First-principles data

[r2SCAN+rVV10//rev-vdW-DF2] the reaction CH2C(CH)CH2* → CH2C(C)CH2* + H* on Al/Ru-terminated RuAl(110) (remark: the same calculation in rev-vdW-DF2 missed its lab check; the slab's lower magnetic state isn't used): intrinsic activation energy of the surface step, from the adsorbed reactant = 0.63 eV
[rev-vdW-DF2] the reaction Rh(C2H4)(Cp)* → Rh(Cp)* + C2H4* on Rh(100) (remark: this method missed its lab check; a bond is so stretched that an adsorbate may be little more than its pieces; a pose with a barely broken bond is lower; the barrier may be far too high, as the path may not begin at the reactant's lowest pose): intrinsic activation energy of the surface step, from the adsorbed reactant = 0.64 eV
[optB88-vdW//rev-vdW-DF2] elementary step MoN(PF3)3* → MoN(PF3)2* + PF3* on the Mo/N termination of β-Mo2N(001) (remark: the same calculation in rev-vdW-DF2 missed its lab check; the program warned about an electronic state): intrinsic activation energy of the surface step, from the adsorbed reactant = 0.67 eV
[r2SCAN+rVV10//rev-vdW-DF2] reaction MoO(acac)2(OH)* → MoO2(acac)2* + H* on Mo(111), acac: acetylacetonate (remark: the same calculation in rev-vdW-DF2 missed its lab check; close to its periodic image, so may depend on the cell's size; the barrier may be far too high, as the path may not begin at the reactant's lowest pose): intrinsic activation energy of the surface step, from the adsorbed reactant = 2.01 eV
[RPBE//rev-vdW-DF2] dissociation of adsorbed SiFI2 into adsorbed SiFI and adsorbed I on the Si-terminated (021) surface of ZrSi2 (c < a < b setting): intrinsic activation energy of the surface step, from the adsorbed reactant = 0.19 eV
[optB88-vdW//rev-vdW-DF2] the reaction AlHF* → AlF* + H* on Pt(111) (remark: the same calculation in rev-vdW-DF2 missed its lab check; the saddle is mainly another motion than the bond's breaking): intrinsic activation energy of the surface step, from the adsorbed reactant = 0.08 eV
[RPBE//rev-vdW-DF2] reaction dmap* → CH3N(CH3)CH2C(CH3)O* + H* on Al/Ni-terminated NiAl(110) precovered with 6.4 O per nm², 0.94 nm² cell, dmap: 1-dimethylamino-2-propoxide (remark: the barrier may be too high, as the path starts above the reactants' lowest state; the surface itself rearranges; the search may have missed a lower arrangement of the layer): intrinsic activation energy of the surface step, from the adsorbed reactant = 1.26 eV, change in apparent activation energy relative to the clean surface, both measured from the gas phase = -0.51 eV
[RPBE//rev-vdW-DF2] surface reaction ZrHI3* → ZrI3* + H* on aluminum-terminated D023-ZrAl3(110): intrinsic activation energy of the surface step, from the adsorbed reactant = 0.50 eV
[r2SCAN+rVV10//rev-vdW-DF2] the reaction CHC* → CH* + C* on Al/Cu-terminated η2-CuAl(001) (axes b < c < a) (remark: the same calculation in rev-vdW-DF2 missed its lab check; the surface itself rearranges): intrinsic activation energy of the surface step, from the adsorbed reactant = 1.85 eV
[r2SCAN+rVV10//rev-vdW-DF2] CH3CH2I* → C2H5* + I* on Ru(0001) precovered with 9.8 O/nm², 1.02 nm² of surface per periodic cell (remark: the same calculation in rev-vdW-DF2 missed its lab check on clean surfaces' barriers; a structure isn't fully relaxed): intrinsic activation energy of the surface step, from the adsorbed reactant = 0.55 eV, change in apparent activation energy relative to the clean surface, both measured from the gas phase = 0.61 eV
[rev-vdW-DF2] reaction Ir(Me-amd)(CO)2* → Ir(CO)2* + Me-amd* on Ir(111) precovered with 5.0 C2H5 per nm², 1.61 nm² cell, Me-amd: N,N'-dimethylacetamidinate (remark: this method missed its lab check on clean surfaces' barriers; the barrier may be far too high, as the path may not begin at the reactant's lowest pose; the saddle has no imaginary mode on a rigid slab; the saddle is mainly another motion than the bond's breaking): intrinsic activation energy of the surface step, from the adsorbed reactant = 1.42 eV, transition-state energy relative to the gas-phase reactant = 0.11 eV, change in apparent activation energy relative to the clean surface, both measured from the gas phase = 3.19 eV
[r2SCAN+rVV10//rev-vdW-DF2] reaction iPr-amd* → CH3CH(CH3)NC(CH3)N* + CH3CHCH3* on Al/Cu-terminated θ-CuAl2(101), iPr-amd: N,N'-diisopropylacetamidinate (remark: the same calculation in rev-vdW-DF2 missed its lab check): intrinsic activation energy of the surface step, from the adsorbed reactant = 1.75 eV
[optB88-vdW//rev-vdW-DF2] SiHBr3* dissociation to SiHBr2* + Br* over Si-terminated HfSi(210) (lattice constants b < c < a) (remark: the same calculation in rev-vdW-DF2 missed its lab check; the barrier may be too low, as DFT didn't follow the whole path; it probably has a faster way to split): intrinsic activation energy of the surface step, from the adsorbed reactant = 0.02 eV, transition-state energy relative to the gas-phase reactant = -2.02 eV
[r2SCAN+rVV10//rev-vdW-DF2] CH3C(CH)NCCHN* → CH2C(CH)NCCHN* + H* on Co/Si-terminated CoSi2(110) (remark: the same calculation in rev-vdW-DF2 missed its lab check): intrinsic activation energy of the surface step, from the adsorbed reactant = 0.80 eV
[optB88-vdW//rev-vdW-DF2] the reaction Ni(iPr-amd)2* → Ni(CH3CH(CH3)NC(CH2)NCH(CH3)CH3)(iPr-amd)* + H* on Ni/Si-terminated NiSi(111) precovered with 3.9 Cl per nm², 1.54 nm² cell, iPr-amd: N,N'-diisopropylacetamidinate (remark: the same calculation in rev-vdW-DF2 missed its lab check on clean surfaces' barriers; the surface itself rearranges; the layer rearranges into a higher form than its reference, and a lower one may exist; an adsorbed state may be short-lived; the saddle has no imaginary mode on a rigid slab; the search may have missed a lower arrangement of the layer): intrinsic activation energy of the surface step, from the adsorbed reactant = 1.50 eV
[rev-vdW-DF2] reaction Ni(CH2CHCH2)(Cp)* → Ni(Cp)* + CH2CHCH2* on Ni-terminated δ-Ni2Si(100) (axes b < a < c) precovered with 7.6 H per nm², 1.05 nm² of surface per periodic cell (remark: this method missed its lab check on clean surfaces' barriers; the layer rearranges into a higher form than its reference, and a lower one may exist; an adsorbate's ring lies on the surface, and has nearly left its metal; close to its periodic image, so may depend on the cell's size; a lower path may have been missed; only an estimate, as no saddle converged): intrinsic activation energy of the surface step, from the adsorbed reactant = 0.53 eV
[rev-vdW-DF2] elementary step Ti(CH3)Cl2* → TiCl2* + CH3* over Si/Ti-terminated C54-TiSi2(131) with lattice axes ordered a < b < c (remark: this method missed its lab check): intrinsic activation energy of the surface step, from the adsorbed reactant = 0.29 eV
[rev-vdW-DF2] the reaction BH2N(C(CH3)(NCH3))(CH3)* → Me-amd* + BH2* on Ni(111), Me-amd: N,N'-dimethylacetamidinate (remark: this method missed its lab check; a lower, chelated state may have been missed): intrinsic activation energy of the surface step, from the adsorbed reactant = 0.88 eV
[optB88-vdW//rev-vdW-DF2] MoSi2(110) surface step C2H5(a) → C2H4(a) + H(a) (tetragonal phase, Mo/Si-terminated) (remark: the same calculation in rev-vdW-DF2 missed its lab check): intrinsic activation energy of the surface step, from the adsorbed reactant = 0.68 eV
[optB88-vdW//rev-vdW-DF2] *SiFI → *SiI + *F on Mo5Si3(110) (Si-terminated) (remark: the same calculation in rev-vdW-DF2 missed its lab check): intrinsic activation energy of the surface step, from the adsorbed reactant = 0.84 eV
[rev-vdW-DF2] the reaction MoBr4* → MoBr3* + Br* on Si-terminated Mo3Si(110) precovered with 5.9 I per nm², 1.35 nm² cell (remark: this method missed its lab check on clean surfaces' barriers; an adsorbed state may be short-lived): intrinsic activation energy of the surface step, from the adsorbed reactant = 0.54 eV
[rev-vdW-DF2] reaction Cu(Cp)* → Cu(cyclo[CCHCHCHCH])* + H* on Cu(111) (remark: this method missed its lab check): intrinsic activation energy of the surface step, from the adsorbed reactant = 1.58 eV
[RPBE//rev-vdW-DF2] elementary step Nb(CH3)3Cl2* → Nb(CH2)(CH3)2Cl2* + H* on the Si-terminated (10-12) surface of NbSi2 at a preadsorbed Si coverage of 13.7 nm⁻², 1.53 nm² of surface per periodic cell (remark: an adsorbed state may be short-lived; a ligand has nearly left the adsorbed molecule; the layer has a lower arrangement that the search missed; the reactant is unbound in this method, so this means little): intrinsic activation energy of the surface step, from the adsorbed reactant = 1.08 eV
[optB88-vdW//rev-vdW-DF2] reaction Ti(CH3)Cl3* → TiCl3* + CH3* on Al-terminated Al3Ti(110) precovered with 3.6 CH3CH(CH2)CH3 per nm², 1.4 nm² of surface per periodic cell (remark: the same calculation in rev-vdW-DF2 missed its lab check on clean surfaces' barriers; the barrier may be too high, as the path starts above the reactants' lowest state; the layer rearranges into a higher form than its reference, and a lower one may exist; a lower path may have been missed; DFT didn't follow the whole path): intrinsic activation energy of the surface step, from the adsorbed reactant = 1.17 eV, transition-state energy relative to the gas-phase reactant = 0.40 eV